Computed values

We ran mBEEF on HfZr2Se3Te3 [Cm] and found that its density of states within about 0.2 eV of the Fermi level is 0.140 states/eV per atom.